Task: estimate the hybrid DFT (HSE06) result for Ti6ReMoNi4 (space group I4/mmm) (remark: doubtful: the cell and its end members may not have kept one structure).
Answer: energy of mixing from Ti3MoNi2 and Ti3ReNi2 in the P4/mmm structure -8.137 meV/atom